DFT results

- LaYTaNbO8 (C2, No. 5): MACE-MPA-0 (machine-learned potential) bulk modulus B 130 GPa
- TiWC (P3m1, No. 156): DFT (PBE) bulk modulus B 241 GPa
- BaSrBi (I4/mmm, No. 139): DFT (PBEsol) bulk modulus B 23 GPa
- Hf2SnSiO8 (P-1, No. 2): MACE-MPA-0 (machine-learned potential) bulk modulus B 230 GPa
- Ba2WTeO8 (I-4, No. 82): MACE-MPA-0 (machine-learned potential) bulk modulus B 58 GPa
- IrPtSi2 (Pmn21, No. 31): DFT-LDA bulk modulus B 230 GPa
- Fe2InSb (P21, No. 4): PET-OMat-S (machine-learned potential) bulk modulus B 61 GPa
- Zn4TeSeO2 (P-42m, No. 111): MACE-MPA-0 (machine-learned potential) bulk modulus B 75 GPa
- CoPtNi (Imm2, No. 44): PET-OMat-S (machine-learned potential) bulk modulus B 172 GPa
- ordered Ba0.75Sr0.25 (Fm-3m, No. 225): DFT (PBEsol) bulk modulus B 10 GPa
- Ga2AlInAs2BiSb (Pm, No. 6): PET-MAD-S 1.6 (machine-learned potential) bulk modulus B 52 GPa
- LiMgOs2O6 (R32): DFT (PBE) bulk modulus B 189 GPa
- SnSi4C5 (R3m): MACE-MPA-0+D3(BJ) (machine-learned potential) bulk modulus B 205 GPa
- CoCu2 (I4/mmm, No. 139): DFT (PBEsol) bulk modulus B 187 GPa
- Na3AsP2H18 (P-3m1, No. 164): PET-OMat-S (machine-learned potential) bulk modulus B 17 GPa
- IrPdSi2 (Pmn21, No. 31): PET-OMAD-S (machine-learned potential) bulk modulus B 197 GPa
- Fe2PtPd (Pmmm, No. 47): EAM (force field) bulk modulus B 187 GPa
- ordered InP0.6As0.4 (I-4m2, No. 119): SevenNet-0 (machine-learned potential) bulk modulus B 53 GPa
- V2FeCo5N2 (Fmmm): MACE-MPA-0 (machine-learned potential) bulk modulus B 217 GPa
- Ba4Zn2AsPBi2 (Cm, No. 8): PET-OMat-S (machine-learned potential) bulk modulus B 30 GPa
- Co4Al3Fe (Im-3m, No. 229): EAM (force field) bulk modulus B 158 GPa
- ZnGePAs (R3m, No. 160): PET-OMat-S (machine-learned potential) bulk modulus B 60 GPa
- Sr5Ca3 (I4/mmm): SevenNet-l3i5 (machine-learned potential) bulk modulus B 14 GPa
- CsKAs2F12 (P-1, No. 2): DFT (PBEsol) bulk modulus B 10 GPa